DFT results

When Sr6AlSi2 (C2/m) is calculated with r2SCAN, the volume magnetization μ_0M is 0.017 T and the spin polarization at E_F is 21 %.
When Cu3As4O6F6 (I23, #197) is calculated with r2SCAN+U, the Neel temperature is 39 K, the T_MFA is 59 K, the Weiss constant θ is -57 K, the magnon band width is 31 meV and the highest magnon speed is 11 km/s.
When ordered SrZr0.75Ti0.25O3 (P-1, #2) is calculated with r2SCAN, the V/N is 13.4 Å³/atom.
We ran r2SCAN+rVV10 on KAuSe (Cmcm, #63) and found that its electron band mass is 0.45 m_0.
We ran r2SCAN on Ba4YRe2O12 (R-3m, #166) and found that its Bader partial charge averaged over Ba sites is 1.62 e, its Bader partial charge averaged over Y sites is 2.19 e, its Bader partial charge averaged over Re sites is 2.96 e and its Bader partial charge averaged over O sites is -1.22 e.
We ran HSE06 on CsBaPO4 (P21/m) and found that its calculated E_g is 6.21 eV.
We ran r2SCAN on CaCu2Zn2 (I4/mmm, #139) and found that its L* value is 93, its colour parameter a* is -3, its CIELAB b* is 9 and its chroma C* is 9.
We ran r2SCAN on AgMg5Se6 (C2/m) and found that its heat of formation is -1.18 eV/atom.
When LiGdSn (P63mc, #186) is calculated with r2SCAN, the average atomic basin volume of lithium from Bader analysis is 3.7 Å3, the average atomic basin volume of gadolinium from Bader analysis is 21.3 Å3 and the average atomic basin volume of tin from Bader analysis is 46.3 Å3.
When ScCuAg2 (I-4m2) is calculated with r2SCAN, the per-atom electron population of the occupied Sc(3d) states is 1.9, the occupied Sc 3d band centre relative to E_F is -2.20 eV, the per-atom electron population of the occupied Cu(3d) states is 9.8, the occupied Cu 3d band centre relative to E_F is -2.88 eV, the per-atom electron population of the occupied Ag(4d) states is 9.8 and the occupied Ag 4d band centre relative to E_F is -5.34 eV.
When RbH2TeCl8 (P-1, #2) is calculated with r2SCAN+rVV10, the density of states at the Fermi energy including spin-orbit interaction is 0.31 per eV per atom.
When Cs2HgMnCl6 (Fm-3m, #225) is calculated with r2SCAN+U+rVV10, the net magnetization is 0.00 Bohr magnetons per atom.
When AuGaSn3 (C2/c, #15) is calculated with r2SCAN, the calculated E_g is 0.00 eV.
We ran r2SCAN+rVV10 on IrWSe4 (Cm, #8) and found that its electron band mass is 2.00 m_0.
We ran r2SCAN on C36 ThMg2 (P63/mmc) and found that its per-atom electron population of the occupied Th(6d) states is 3.8, its occupied Th 6d band centre relative to E_F is -1.35 eV, its per-atom electron population of the occupied Th(5f) states is 0.3 and its occupied Th 5f band centre relative to E_F is -0.76 eV.
We ran r2SCAN+rVV10 on NiPdNbTe3 (P21/m, #11) and found that its unsigned quadrupole coupling constant (QCC) of Pd is 53.5 MHz, its frequency of the uppermost Pd NQR line is 15.9 MHz, its niobium electric field gradient (V_zz) is 2.35 ×10²¹ V/m², its electric field gradient asymmetry η at the niobium nucleus is 0.96, its unsigned quadrupole coupling constant (QCC) of Nb is 18.2 MHz and its frequency of the uppermost Nb NQR line is 2.79 MHz.
When C6H6CoNO3P (P-1, #2) is calculated with r2SCAN+rVV10, the average atomic basin volume of nitrogen from Bader analysis is 13.5 Å3, the average atomic basin volume of hydrogen from Bader analysis is 6.1 Å3, the average atomic basin volume of cobalt from Bader analysis is 11.2 Å3, the average atomic basin volume of carbon from Bader analysis is 10.2 Å3, the average atomic basin volume of phosphorus from Bader analysis is 3.4 Å3 and the average atomic basin volume of oxygen from Bader analysis is 16.6 Å3.
We ran r2SCAN+rVV10 on CdPo (F-43m, #216) and found that its shortest Cd–Po distance is 2.90 Å.
We ran r2SCAN on Hf3ZrV8 (P3m1, #156) and found that its spin contribution to the total magnetic moment with SOC is 3.72 μB per formula unit.
When RbCd(NO2)3 (R3, #146) is calculated with r2SCAN, the B/G ratio is 2.42, the speed of longitudinal sound waves is 3.92 km/s, the transverse wave speed c_T is 2.02 km/s, the v_m is 2.26 km/s, the θ_Debye is 279 K and the glass limit of κ_lat is 0.76 W/m-K.
When Ca2(CN2)F2 (P-3m1, #164) is calculated with r2SCAN, the calcium electric field gradient (V_zz) is 1.61 ×10²¹ V/m², the electric field gradient asymmetry η at the calcium nucleus is 0.00, the unsigned quadrupole coupling constant (QCC) of Ca is 1.59 MHz, the frequency of the uppermost Ca NQR line is 0.341 MHz, the carbon electric field gradient (V_zz) is -4.26 ×10²¹ V/m² and the electric field gradient asymmetry η at the carbon nucleus is 0.00.
We ran r2SCAN+U on Zn2Mn3O8 (P63mc, #186) and found that its heat of formation is -1.83 eV/atom.
When ordered Cs0.5K0.5Li2Sb (Pmm2, #25) is calculated with r2SCAN+rVV10, the V/N is 29.6 Å³/atom.
When MnZn2H5 (Imm2, #44) is calculated with r2SCAN, the energy spacing of the two uppermost valence bands is 0.09 eV.
When AuBi3 (P21/m, #11) is calculated with r2SCAN+rVV10, the orbital-resolved DOS at E_F for Au 5d (eV⁻¹ per Au atom) is 0.082, the orbital-resolved DOS at E_F for Bi 6s (eV⁻¹ per Bi atom) is 0.022 and the orbital-resolved DOS at E_F for Bi 6p (eV⁻¹ per Bi atom) is 0.47.
When CoIr5 (P-62m, #189) is calculated with r2SCAN, the shortest Co–Ir distance is 2.67 Å and the distance between nearest iridium atoms is 2.67 Å.
When UHSe2 (R3m, #160) is calculated with r2SCAN+rVV10, the Bader partial charge averaged over U sites is 1.96 e, the Bader partial charge averaged over H sites is -0.49 e and the Bader partial charge averaged over Se sites is -0.74 e.
We ran r2SCAN on Ca3HfZr2N6 (C2/m, #12) and found that its electron DOS effective mass is 0.83 m_0, its effective density of states for electrons at T = 300 K is 1.9e+19 per cm³, its gap to the next-higher conduction band is 1.03 eV, its effective mass of a hole (m*_h) is 0.52 m_0, its hole density-of-states effective mass is 0.87 m_0 and its valence-band effective DOS at 300 K is 2e+19 per cm³.
When Ca3La2Ru2 (C2/m) is calculated with r2SCAN (remark: metallic, and in good metals electrons carry most of the heat), the B/G ratio is 1.90, the speed of longitudinal sound waves is 3.32 km/s, the transverse wave speed c_T is 1.85 km/s, the v_m is 2.06 km/s, the θ_Debye is 197 K and the glass limit of κ_lat is 0.40 W/m-K.
When SrCo2Si2 (Cmcm, #63) is calculated with r2SCAN, the shortest Co–Si distance is 2.22 Å and the shortest Sr–Co distance is 3.17 Å.
When CaNiAlSi2 (I-4m2) is calculated with r2SCAN, the interband contribution to ε_2 at 0.5 eV is 5.9, the interband contribution to ε_2 at 0.75 eV is 14, the interband contribution to ε_2 at 1 eV is 20, the interband contribution to ε_2 at 1.25 eV is 18, the interband contribution to ε_2 at 1.5 eV is 13 and the interband contribution to ε_2 at 2 eV is 16.
We ran r2SCAN on Hf8Co2Pt (C2/m, #12) and found that its Bader partial charge averaged over Hf sites is 0.89 e, its Bader partial charge averaged over Co sites is -2.23 e and its Bader partial charge averaged over Pt sites is -2.66 e.